Calculated properties

unsupported 8-cation-layer (011) slab cleaved from ferroelectric o-ZrO2 (Pca21), polar c axis, -1.5% in-plane biaxial strain, unpassivated by r2SCAN+rVV10 (remark: not checked against measurements; it may have no barrier to the lower form; only metastable) → separation of cation layers 1 and 2 (layer 1 at the face with positive polarization charge) 1.786 angstrom, separation of cation layers 2 and 3 (layer 1 at the face with positive polarization charge) 1.792 angstrom, separation of cation layers 3 and 4 (layer 1 at the face with positive polarization charge) 1.809 angstrom, separation of cation layers 4 and 5 (layer 1 at the face with positive polarization charge) 1.895 angstrom, separation of cation layers 5 and 6 (layer 1 at the face with positive polarization charge) 1.739 angstrom, separation of cation layers 6 and 7 (layer 1 at the face with positive polarization charge) 1.996 angstrom
9-cation-layer (11-20) free-standing slab of La2O3 in the hexagonal P-3m1 phase, indices in the a, b, c = 3.9, 3.9, 6.1 Å setting, adsorbate-free by r2SCAN+rVV10 (remark: not checked against measurements) → interlayer spacing between cation layers 1 and 2 (numbered from the surface, averaged over both faces) 1.860 angstrom, interlayer spacing between cation layers 2 and 3 (numbered from the surface, averaged over both faces) 2.013 angstrom, interlayer spacing between cation layers 3 and 4 (numbered from the surface, averaged over both faces) 1.958 angstrom, interlayer spacing between cation layers 4 and 5 (numbered from the surface, averaged over both faces) 1.967 angstrom